Calculated properties

La₂N₃H₃ (space group Pnma) by r²SCAN → formation energy from the elements -1.00 eV atom⁻¹
Zr₂TiVN₄ (space group R-3m) by r²SCAN → formation energy from the elements -1.73 eV atom⁻¹
(210) La₂SnO surface (space group Pnma) by r²SCAN (remark: on (210), with the saddle 0.15 eV below the gas) → energy barrier for dissociating gaseous NH₃ on the surface (r²SCAN) 0.00 eV
PbZn₈Sn₃O₁₆ (space group P2) by r²SCAN+rVV10 → modulus of rigidity (G) 61 GPa, Young's modulus 163 GPa